Simulation summary

According to ωB97M-V/SMD//B3LYP-D4, the intermediate in the aqueous oxidation of the Si-Sb bond of SiF3-SbH2 (a cluster model of antimony-doped silicon) by HO2⁻ (3 further explicit waters, etchant at 1 mol/L, multistep oxidation; at this point: adduct) has a Wiberg index of the scissile Si–Sb bond to the leaving group of 0.86, a central Si atomic charge (IAO) of 1.64 e, an IAO partial charge of the leaving antimony atom of 0.09 e and a Wiberg bond index of the newly formed Si–O bond of 0.56.
At the ωB97M-V/SMD//B3LYP-D4 level, the second transition state in the aqueous oxidation of the Si-Sb bond of SiH2(OH)-SbH2 (a cluster model of antimony-doped silicon) by H2O2 with HCl (3 further explicit waters, etchant at 1 mol/L, its parts already together, multistep oxidation; at this point: Sb-O forms, Si-Sb breaks, O-O breaks and 3 H transfers) (remark: probably too high, as this functional overestimates saddles with a long O-O bond) shows a Wiberg index of the scissile Si–Sb bond to the leaving group of 0.74, a central Si atomic charge (IAO) of 0.94 e and an IAO partial charge of the leaving antimony atom of 0.24 e.